Calculated properties

- ordered Sn0.25Si0.75 in P-6m2, +1% uniaxial deformation along [0001]: DFT (PBEsol) density of electronic states g(E) within roughly 0.2 eV on either side of the Fermi level 0.125 states/eV per atom, strain-induced change in total energy 1.100 meV per atom, uniaxial stress σ (positive in tension) 1.495 GPa
- titanium tin selenide TiSn2Se6 in P-31m: HSE06+D3(BJ) (remark: doubtful) computed electronic band gap 0.20 eV